First-principles data

Within DFT-LDA, the (0001) NiCu2 surface [P-3m1, trigonal] (6.1-Å-thick slab) is found to have a work function of 5.3 eV.

the (110) Ni8Sb surface [I4/mmm, tetragonal] (10.6-Å-thick slab) was studied in HSE12s (remark: doubtful), where its work function equals 4.4 eV.

Within GGA-PBEsol, a (10-10) slab of SrMgAg2Ga2 (thickness: approx. 12 Å) is found to have a work function of 4.2 eV.

A (110) film of CaLaPdAu (about 10 Å thick, with Cu for the outermost Au) was studied in HSE06 hybrid DFT, where its work function equals 2.6 eV.

the (101) WRh surface [P4/mmm, tetragonal] (4.5-Å-thick slab) was studied in r2SCAN meta-GGA, where its work function equals 4.8 eV.

Within HSEsol, the (100) surface of SrPd2Sb2 [P4/nmm] (9.3 Å film) is found to have a work function of 4.1 eV.

Within GGA-PBEsol, the (0001) FeRh4Si2 surface [R-3m, rhombohedral] (6.6-Å-thick slab) is found to have a work function of 4.5 eV.

Within r2SCAN meta-GGA, the (001) Ti5VGa6 surface [Immm, orthorhombic] (5.8-Å-thick slab) is found to have a work function of 4.2 eV.

the (10-10) Zr2V3Ru surface [P6_3/mmc, hexagonal] (4.5-Å-thick slab) was studied in r2SCAN meta-GGA, where its work function equals 3.4 eV.

Within HSE06 hybrid DFT, the (010) Ta3W2Mo2 surface [P-1, triclinic] (11.9-Å-thick slab) is found to have a work function of 4.1 eV.

Within r2SCAN+rVV10, the (010) LaNi2Zn5 surface [Immm, orthorhombic] (7.2-Å-thick slab) is found to have a work function of 4.0 eV.

Within GGA-PBEsol, the (110) TiAuCuIn surface [F-43m, cubic] (6.8-Å-thick slab) is found to have a work function of 4.6 eV.

Within r2SCAN+SOC, the (100) Zr2PtGe2 surface [P4/mbm, tetragonal] (9.8-Å-thick slab) is found to have a work function of 3.5 eV.

the (001) Ag4Al3 surface [I4/mmm, tetragonal] (13.9-Å-thick slab) was studied in r2SCAN+D4, where its work function equals 4.7 eV.

Within r2SCAN meta-GGA, a free-standing 2D crystal of SnSiTe3 [P-31m, trigonal] (2 layers thick) is found to have a work function of 4.9 eV.

Within HSE06 hybrid DFT, a (110) slab of MgInSnBi (approximately 7 Å thick, indexed in the ordered unit cell, with Tl on the outermost In sites) (remark: doubtful: this k-mesh is coarse for a metal) is found to have a work function of 3.9 eV.